Simulation summary

crystal & space group & case & functional & remark & calculated E$_g$ [eV] & lab value \\
\hline
platinum diphosphide & Pa$\bar{3}$, cubic & cell parameters taken from PtAs$_2$ & DFT-r2SCAN & - & 0.5 & - \\
VMoS2Te2 & R3m & on the lattice of WMoS2Te2 & PBEsol+DMFT & - & 0.0 & - \\
CsCl-type CsBr & Pm-3m & -1.6% biaxial strain in the (110) plane & evGW0@r2SCAN & - & 7.3 & unstrained CsBr (CsCl type, Pm-3m): band gap = 7.3 eV (mostly low-temperature values) \\
cubic double perovskite strontium aluminum tantalate & - & - & WC & - & 3.6 & - \\
C$_2$H$_6$Te$_2$ & P2$_1$2$_1$2$_1$, orthorhombic & - & HSE06+D3(BJ) & - & 3.0 & - \\
ScCuHfSe$_4$ & Imma, orthorhombic & - & SCAN+rVV10 & - & 0.0 & - \\
FePd4Zn & P4/mmm & +3.6% shear strain between [110] and [001] & PBEsol+DMFT & not the ground state & 0.0 & - \\
Ir$_2$NbGe$_2$ & I4/mmm, tetragonal & - & rev-vdW-DF2 & - & 0.0 & - \\
Sn$_6$SiGe$_3$ & Imm2, orthorhombic & - & DFT-HSE06 & - & 0.0 & - \\
CsMg2Hg2As3 & Pmmm & - & TASK & - & 0.8 & - \\
Sn3GeO8 & Pmmm & +0.5% biaxial strain in the (010) plane & DFT-PBEsol & - & 0.6 & - \\
SiSn & P3m1, trigonal & -2.25% biaxial strain in (0001), no Poisson relaxation & DFT-HSE06 & - & 1.0 & - \\